Simulation summary

Within HSE06-D3(BJ)//r²SCAN+rVV10, the reaction O-H* + Hf(NMe2)4 → O-Hf(NMe2)3* + HNMe2 (Hf(NMe2)4 = tetrakis(dimethylamido)hafnium) at a full inhibitor layer of butylphosphonic acid (bound by BuPO3H2 + OH* → PC4H10O3* + H2O; 5.4 per nm²) on amorphous Al2O3 with 7.2 OH per 100 Å² of surface (supercell area of 1.11 nm²) (remark: not checked against measurements; from a constrained structure, not a true saddle; one patch of a glass that a learned potential made; the reference layer relaxed to a lower form; the slab has a lower form) is found to have a transition-state energy relative to the separated reactants of 13.85 eV and an energy barrier with respect to the adsorbed state of 14.51 eV.

Within r²SCAN on r²SCAN+rVV10 geometries, the reaction Si-CH3 + NH3 → Si-NH2 + CH4 of one molecule with one Si-CH3 bond in Si27C18O45H54 supercell representing low-k OSG (SiCOH) with 2 terminal methyls per 3 Si (lowest value found among bonds of this type) (remark: barely checked against measurements; the glass is a bond-switching model; probably about 0.2 eV too low, to judge by coupled cluster on molecules) is found to have a transition-state energy relative to the gas-phase molecule and pristine glass of 1.98 eV.

The reaction HfCp(NMe2)3 → C11H22HfN3* + H* (by C-H scission; HfCp(NMe2)3 = (cyclopentadienyl)tris(dimethylamido)hafnium) at a full inhibitor layer of trichloro(propyl)silane (bound by Si(nPr)Cl3 → SiC3H7Cl* + 2 Cl*; 1.3 per nm²) on clean Ru(0001) (supercell area of 1.57 nm²) was studied in rev-vdW-DF2//r²SCAN+rVV10 (remark: not checked against measurements; the inhibitors move aside, over an unknown barrier), where its transition-state energy relative to the separated reactants equals -1.10 eV, its energy barrier with respect to the adsorbed state equals 1.20 eV, its transition-state energy difference between the inhibited and uninhibited surfaces (inhibited − uninhibited, each at its best site) equals 1.23 eV and its reaction energy before product desorption, relative to the separated reactants equals -1.64 eV.

Within optB88-vdW//r²SCAN+rVV10, the reaction RuCp2 → C10H9Ru* + H* (by C-H scission, on the surface's metal atoms; RuCp2 = bis(cyclopentadienyl)ruthenium) at a full inhibitor layer of butylphosphonic acid (bound by BuPO3H2 → PC4H10O3* + ½ H2; 5.6 per nm²) on clean (100)-oriented TiN surface (supercell area of 1.78 nm²) (remark: not checked against measurements; a surface atom is drawn up, over an unknown barrier; from a constrained structure, not a true saddle; its electronic state is in doubt) is found to have a transition-state energy relative to the separated reactants of 10.34 eV, an energy barrier with respect to the adsorbed state of 10.91 eV and a transition-state energy difference between the inhibited and uninhibited surfaces (inhibited − uninhibited, each at its best site) of 9.66 eV.

The reaction Mg-O + H2O → Mg-OH + H-O of one molecule with one Mg-O bond in vitreous MgAl2O4 (at a representative 2.2 Å Mg–O bond, with the attacked Mg coordinated by 5 O, and the leaving O by 2 Al and 2 Mg at 90°, 95° and 106° to that bond) was studied in rev-vdW-DF2 on r²SCAN+rVV10 geometries (remark: barely checked against measurements; a learned potential made the glass; other bonds change too; probably about 0.2 eV too low, to judge by coupled cluster on molecules; the search is unsure in glasses with a metal), where its transition-state energy relative to the gas-phase molecule and pristine glass equals 1.41 eV and its barrier height from the molecule's lowest-energy configuration adjacent to the bond equals 0.24 eV.

The reaction Hf(NMe2)4 → C8H23HfN4* + H* (by C-H scission; Hf(NMe2)4 = tetrakis(dimethylamido)hafnium) at a full inhibitor layer of aniline (bound by aniline → C6H6N* + ½ H2; 4.3 per nm²) on clean (110)-oriented NiAl surface (supercell area of 0.92 nm²) was studied in rev-vdW-DF2//r²SCAN+rVV10 (remark: not checked against measurements; a higher saddle may lie on the way; an unconfirmed saddle; the inhibitors move aside, over an unknown barrier), where its transition-state energy relative to the separated reactants equals 2.54 eV, its energy barrier with respect to the adsorbed state equals 3.22 eV and its transition-state energy difference between the inhibited and uninhibited surfaces (inhibited − uninhibited, each at its best site) equals 3.67 eV.

The reaction [C5H7O2]* + HfCp2Me2 → Me* + [C5H7O2]Hf(C5H5)2Me* (HfCp2Me2 = bis(cyclopentadienyl)dimethylhafnium) at a full inhibitor layer of acetylacetone (enol) (bound by Hacac + OH* → C5H7O2* + H2O; 3.3 per nm²), less one molecule per cell, on amorphous HfO2 with 6.7 OH per 100 Å² of surface (supercell area of 1.19 nm²) was studied in HSE06-D3(BJ)//r²SCAN+rVV10 (remark: not checked against measurements; an unconfirmed saddle; one patch of a glass that a learned potential made), where its transition-state energy relative to the separated reactants equals 0.79 eV and its energy barrier with respect to the adsorbed state equals 1.48 eV.

The reaction Si-O + H2O → Si-OH + H-O of one molecule with one Si-O bond in vitreous HfSiO4 (lowest value found among bonds of this type) was studied in PBE0-D3(BJ) on r²SCAN+rVV10 geometries (remark: barely checked against measurements; a learned potential made the glass; probably about 0.2 eV too low, to judge by coupled cluster on molecules; the search is unsure in glasses with a metal; the attacked bond doesn't fully break), where its transition-state energy relative to the gas-phase molecule and pristine glass equals -0.33 eV.

The reaction Mo(CO)6 → MoC6O6(NH2)* (in which the surface's Si-N bond parts, with what it took from the surface in brackets) at a full inhibitor layer of trichloro(propyl)silane (bound by Si(nPr)Cl3 + H* → SiC3H7Cl2* + HCl; 2.6 per nm²) on amorphous Si3N4 with surface densities of 4.3 NH2 and 4.3 NH per nm² (supercell area of 1.16 nm²) was studied in r²SCAN+rVV10 (remark: not checked against measurements; a higher saddle may lie on the way; an unconfirmed saddle; its edge-sharing tetrahedra may be unusually reactive; one patch of a glass that a learned potential made; the slab has a lower form), where its transition-state energy relative to the separated reactants equals 2.65 eV, its energy barrier with respect to the adsorbed state equals 3.26 eV and its transition-state energy difference between the inhibited and uninhibited surfaces (inhibited − uninhibited, each at its best site) equals 1.66 eV.

Within r²SCAN+rVV10, the reaction O-H* + MoCl5 → O-MoCl4* + HCl at a full inhibitor layer of butanethiol (bound by BuSH + OH* → C4H9S* + H2O; 2.7 per nm²) on amorphous TiO2 with 4.1 OH per 100 Å² of surface (supercell area of 1.46 nm²) (remark: not checked against measurements; a lower path may exist; an unconfirmed saddle; one patch of a glass that a learned potential made) is found to have a transition-state energy relative to the separated reactants of -0.03 eV, an energy barrier with respect to the adsorbed state of 1.59 eV and a transition-state energy difference between the inhibited and uninhibited surfaces (inhibited − uninhibited, each at its best site) of 0.95 eV.

Within HSE06-D3(BJ)//r²SCAN+rVV10, the reaction [C5H13O2Si]* + Ru(tmm)(CO)3 → [C5H13O2Si]Ru(tmm)(CO)2* + CO (Ru(tmm)(CO)3 = tricarbonyl(trimethylenemethane)ruthenium) at a full inhibitor layer of trimethoxy(propyl)silane (bound by Si(nPr)(OMe)3 + H* → SiC5H13O2* + CH4O; 1.6 per nm²), less one molecule per cell, on amorphous Ta2O5 with 4.7 OH per 100 Å² of surface (supercell area of 1.27 nm²) (remark: not checked against measurements; an unconfirmed saddle; one patch of a glass that a learned potential made; the slab has a lower form) is found to have a transition-state energy relative to the separated reactants of 1.34 eV and an energy barrier with respect to the adsorbed state of 2.13 eV.

The reaction GaMe3 → C3H8Ga* + H* (by C-H scission; GaMe3 = trimethylgallium) at a full inhibitor layer of butanethiol (bound by BuSH → C4H9S* + ½ H2; 5.9 per nm²), less one molecule per cell, on clean Mo(110) (supercell area of 1.54 nm²) was studied in rev-vdW-DF2//r²SCAN+rVV10 (remark: not checked against measurements; the top may be a constrained point on the way into the layer), where its transition-state energy relative to the separated reactants equals 0.70 eV and its transition-state energy difference between the inhibited and uninhibited surfaces (inhibited − uninhibited, each at its best site) equals 1.89 eV.

The reaction [C5H13O2Si]* + Ru(chd)(CO)3 → [C5H13O2Si]Ru(chd)(CO)2* + CO (Ru(chd)(CO)3 = tricarbonyl(1,3-cyclohexadiene)ruthenium) at a full inhibitor layer of trimethoxy(propyl)silane (bound by Si(nPr)(OMe)3 + H* → SiC5H13O2* + CH4O; 2.8 per nm²), less one molecule per cell, on amorphous SiO2 with 4.1 OH per nm² (1.45 nm² cell) was studied in HSE06-D3(BJ)//r²SCAN+rVV10 (remark: not checked against measurements; an unconfirmed saddle; one patch of a glass that a learned potential made; the slab has a lower form), where its transition-state energy relative to the separated reactants equals 1.16 eV and its energy barrier with respect to the adsorbed state equals 1.92 eV.

The reaction HfCp(NMe2)3 → Hf(C5H5)(NMe2)2* + NMe2* (HfCp(NMe2)3 = (cyclopentadienyl)tris(dimethylamido)hafnium) at a full inhibitor layer of butylamine (bound by BuNH2 → C4H10N* + ½ H2; 6.1 per nm²) on bare W(110) (1.48 nm² cell) was studied in r²SCAN+rVV10 (remark: not checked against measurements; a surface atom is drawn up, over an unknown barrier; from a constrained structure, not a true saddle), where its transition-state energy relative to the separated reactants equals 10.04 eV, its energy barrier with respect to the adsorbed state equals 10.66 eV and its transition-state energy difference between the inhibited and uninhibited surfaces (inhibited − uninhibited, each at its best site) equals 13.01 eV.

The reaction Si-N + HF → Si-F + H-N of one molecule with one Si-N bond in amorphous SiOCN (hydrogen content 11 at.%, cell composition Si40O40N18C10H14) (lowest value found among bonds of this type) was studied in PBE0-D3(BJ) on r²SCAN+rVV10 geometries (remark: barely checked against measurements; the glass is a bond-switching model; probably about 0.2 eV too low, to judge by coupled cluster on molecules; the molecule may have easier ways to react), where its transition-state energy relative to the gas-phase molecule and pristine glass equals 0.02 eV.

The reaction HfCl4 → HfCl3* + Cl* at a full inhibitor layer of CF3COOH (bound by CF3COOH → C2O2F3* + ½ H2; 6.1 per nm²) on bare Cu(111) (1.48 nm² cell) was studied in r²SCAN+rVV10 (remark: not checked against measurements; the inhibitors move aside, over an unknown barrier; the top may be a constrained point on the way into the layer), where its transition-state energy relative to the separated reactants equals 1.29 eV, its energy barrier with respect to the adsorbed state equals 1.68 eV and its transition-state energy difference between the inhibited and uninhibited surfaces (inhibited − uninhibited, each at its best site) equals 2.40 eV.

Within r²SCAN+rVV10, the reaction Ru(tmm)(CO)3 → Ru(tmm)(CO)2* + CO (Ru(tmm)(CO)3 = tricarbonyl(trimethylenemethane)ruthenium) on disordered RuO2 layer on Ru(0001), with 3.8 OH per nm² (a model of ruthenium's native oxide) (1.57 nm² cell) (remark: this method missed its lab check on barriers; one patch of a glass that a learned potential made; other bonds change too) is found to have a transition-state energy relative to the separated reactants of 0.32 eV.

The reaction Si-O + HF → Si-F + H-O of one molecule with one Si-O bond in Si28B6P4O75 glass (a borophosphosilicate with Si, B and P in the atomic proportions 14:3:2) (single typical site: bond length 1.62 Å, Si under attack with 4 O neighbors, departing O with 2 Si neighbors and a bond angle of 143°) was studied in rev-vdW-DF2 on r²SCAN+rVV10 geometries (remark: barely checked against measurements; the glass is a bond-switching model; probably about 0.2 eV too low, to judge by coupled cluster on molecules; the highest of 2 saddles), where its transition-state energy relative to the gas-phase molecule and pristine glass equals 1.03 eV and its barrier height from the molecule's lowest-energy configuration adjacent to the bond equals 1.20 eV.

Within rev-vdW-DF2 on r²SCAN+rVV10 geometries, the reaction Si-O + H2 → Si-H + H-O of one molecule with one Si-O bond in amorphous silicon oxycarbide with 9% C and no H (modelled as Si42C10O64) (lowest found in a search over such bonds) (remark: barely checked against measurements; the glass is a bond-switching model; probably about 0.2 eV too low, to judge by coupled cluster on molecules) is found to have a transition-state energy relative to the gas-phase molecule and pristine glass of 1.49 eV.

The reaction B-O + HF → B-F + H-O of one molecule with one B-O bond in borosilicate glass with a 4:15 molar ratio of boron to silicon (model composition Si30B8O72) (lowest value found among bonds of this type) was studied in r²SCAN on r²SCAN+rVV10 geometries (remark: barely checked against measurements; the glass is a bond-switching model; probably about 0.2 eV too low, to judge by coupled cluster on molecules), where its transition-state energy relative to the gas-phase molecule and pristine glass equals 0.43 eV.

Within HSE06-D3(BJ)//r²SCAN+rVV10, the reaction O-H* + MoCl5 → O-MoCl4* + HCl at a full inhibitor layer of (dimethylamino)trimethylsilane (bound by SiMe3(NMe2) + H* → SiC3H9* + C2H7N; 3.0 per nm²) on hydroxylated monoclinic ZrO2(-111) facet bearing 4.5 bridging OH groups per square nanometer (supercell area of 1.33 nm²) (remark: not checked against measurements; from a constrained structure, not a true saddle) is found to have a transition-state energy relative to the separated reactants of 1.63 eV, an energy barrier with respect to the adsorbed state of 2.18 eV and a transition-state energy difference between the inhibited and uninhibited surfaces (inhibited − uninhibited, each at its best site) of 4.07 eV.

The reaction O-H* + HfCl4 → O-HfCl3* + HCl at a full inhibitor layer of acetic acid (bound by AcOH + OH* → C2H3O2* + H2O; 4.1 per nm²), less one molecule per cell, on OH-terminated a-MoO3 (4.1 OH/nm²) as a model for molybdenum native oxide (supercell area of 1.46 nm²) was studied in HSE06-D3(BJ)//r²SCAN+rVV10 (remark: not checked against measurements; a structure isn't fully relaxed; from a constrained structure, not a true saddle; one patch of a glass that a learned potential made; the reference layer relaxed to a lower form; the true top may be higher), where its transition-state energy relative to the separated reactants equals -0.82 eV, its energy barrier with respect to the adsorbed state equals 0.37 eV and its transition-state energy difference between the inhibited and uninhibited surfaces (inhibited − uninhibited, each at its best site) equals -0.31 eV.

Within rev-vdW-DF2//r²SCAN+rVV10, the etch step (*Si)GeCl3 + Cl(g) → *Si• + GeCl4(g) (Cl• breaking the last Ge-Si back bond, from the Ge side) on Si(111), with one H on each top Si atom (1.15 nm² cell) (remark: r2SCAN+rVV10 missed its lab check on barriers; semilocal DFT tends to lower or remove radicals' barriers; the saddle covers only a later part of the step; without the halogen atom's spin-orbit coupling) is found to have a transition-state energy relative to the separated reactants of -0.82 eV.

Within HSE06-D3(BJ)//r²SCAN+rVV10, the reaction Hf(NMe2)4 → Hf(NMe2)3* + NMe2* (Hf(NMe2)4 = tetrakis(dimethylamido)hafnium) at a full inhibitor layer of 3-hexyne (bound by hexyne + H* → C6H11*; 2.8 per nm²), less one molecule per cell, on Cu2O(100) with 5.6 bridging OH per 100 Å² (model for the native oxide on copper) (supercell area of 1.43 nm²) (remark: not checked against measurements; an unconfirmed saddle) is found to have a transition-state energy relative to the separated reactants of 0.49 eV and an energy barrier with respect to the adsorbed state of 1.38 eV.